{"formula": "Si", "sg": "Fd3̄m, no. 227", "case": "iron interstitial at the 30° Shockley partial, Burgers vector 1/6⟨112⟩, line along ⟨110⟩, glide plane (111), core structure: glide set, with its core atoms paired along the line, one defect per 15.4 Å of line", "xc": "HSE06 on r²SCAN geometries", "remark": "the same calculation in r2SCAN missed its lab check; for the charge and state that HSE06 prefers", "defect–dislocation binding energy at E_F = E_V + 0.16 eV, positive for attraction [eV]": 0.11, "defect–dislocation binding energy at E_F = E_V + 1.11 eV, positive for attraction [eV]": 0.24}